compound	symmetry	case	theory	electron affinity χ [eV]
CaPdF4(1 1 2)	I4/mcm	terminated by F over 2 F, from the bulk band edges	hybrid DFT (HSE06)	5.01
InCrO4F	C2/m	(20-1) surface, ending in O over F, from the bulk band edges	DFT (r2SCAN)	5.71
Mg2NiO3(1 0 1)	Immm	terminated by MgO over NiO, from the bulk band edges	r2SCAN+U	0.97
olivine-type Mg2GeS4(2 0 1)	-	terminated by S (out of 3 S) over a half layer of Mg, MgS, 2 S (out of 3 S) and Ge, from the bulk band edges	hybrid DFT (HSE06)	3.43